Computed values

Task: estimate the r²SCAN result for defect complex of an oxygen vacancy and an added hydrogen atom near the a-Al2O3/a-SiO2 heterointerface (2.1 Å into the amorphous Al2O3 from interface 1) (remark: one site in one model; the defect moves or rebonds away from this site; includes a wider rearrangement of the stack; not checked against measurements).
Answer: E_bind (> 0 if bound) relative to interstitial H 2.1 Å into amorphous Al2O3, EF at CBM (a-Al2O3) 0.79 eV